DFT results

* monoclinic HfO2(-111) with hydroxyl coverages of 2.3 OH/nm² (terminal) and 2.3 OH/nm² (bridging), reaction O-SiMe2(NMe2)* + H2O → O-SiMe2(OH)* + HNMe2 (co-reactant's ligand exchange; following O-H* + SiMe2(NMe2)2 → O-SiMe2(NMe2)* + HNMe2; the grafted Si is bonded to one O of the surface), cell cross-section 1.31 nm² parallel to the surface: r²SCAN+rVV10 Bader charge of the reacting Hf atom at the transition state 2.71 e, Bader charge of the reacting Si atom at the transition state 3.10 e, Bader charge of the reacting N atom at the transition state -1.36 e